crystal & space group & functional & remark & result \\
\hline
ZrPd2Bi & P4/mmm, no. 123 & DFT (r2SCAN) & - & DOS at the Fermi level (SOC included) 0.33 per eV per atom \\
La3Pt3Zn & Cmcm & DFT (r2SCAN) & - & DOS at the Fermi level (SOC included) 0.67 per eV per atom; cohesive energy E_c including the spin-orbit interaction 5.13 eV/atom \\
Zr4Rh7Sn6 & Im-3m, no. 229 & DFT (r2SCAN) & - & DOS at the Fermi level (SOC included) 0.43 per eV per atom \\
ordered AgSn0.5Ge0.5Te2 & Fmm2, no. 42 & r2SCAN+rVV10 & - & DOS at the Fermi level (SOC included) 0.014 per eV per atom \\
Sc2Pt9Ag & P4/mmm, no. 123 & DFT (r2SCAN) & - & DOS at the Fermi level (SOC included) 0.94 per eV per atom \\
BaRh2Sn2 & P21/c, no. 14 & DFT (r2SCAN) & - & DOS at the Fermi level (SOC included) 0.45 per eV per atom \\
K2Hg7 & P-3m1, no. 164 & DFT (r2SCAN) & - & DOS at the Fermi level (SOC included) 0.35 per eV per atom \\
TaNb14W & Cmmm, no. 65 & DFT (r2SCAN) & - & DOS at the Fermi level (SOC included) 1.28 per eV per atom; cohesive energy E_c including the spin-orbit interaction 6.50 eV/atom \\
RhPtAl2 & P4/mmm, no. 123 & DFT (r2SCAN) & - & DOS at the Fermi level (SOC included) 0.40 per eV per atom; cohesive energy E_c including the spin-orbit interaction 5.44 eV/atom \\
DyMnSn2 & Pbam, no. 55 & DFT (r2SCAN) & 4f levels left out & DOS at the Fermi level (SOC included) 0.46 per eV per atom \\
Ca2IrPdSn4 & Amm2, no. 38 & DFT (r2SCAN) & - & DOS at the Fermi level (SOC included) 0.36 per eV per atom \\
Mg5PdSn & P4/mmm, no. 123 & DFT (r2SCAN) & - & DOS at the Fermi level (SOC included) 0.30 per eV per atom \\